Computed values

At the rev-vdW-DF2//r²SCAN+rVV10 level, SiF4 adsorbed on bare monoclinic HfO2(001) (coverage 0.95 per nm², reacted: split into SiF3 (on Hf and O) and F (on Hf), 1 Si-F bond opened) (remark: not checked against measurements; the surface is metastable, as it has a lower form; other products may be lower) shows a reactive adsorption energy E_ads vs. gas-phase adsorbate (more negative = stronger binding) of -2.69 eV. At the PBEsol level, the band of the O-H stretch of hydrogen-bonded OH bonded to Si (the higher in wavenumber of 2 such; one mode per cell) at the reacting site after the step O-H* + RuCpEt(CO)2 → O-Ru(C5H5)(CO)2* + C2H6 on α-cristobalite SiO2(101) with 4.9 single silanols per nm² (1.6 nm² cell) (remark: such values missed their lab check in r2SCAN+rVV10; the product may have lower forms) shows a harmonic frequency of 3391 1/cm.